Computed values

CuNi2Ag3Al2 in #25 was studied in r2SCAN+rVV10 (remark: doubtful: it includes the strain energy of another functional's geometry), where its enthalpy of mixing ΔH_mix from the Pmm2 end members Cu3Ag3Al2 and Ni3Ag3Al2 equals -9.47 meV atom⁻¹.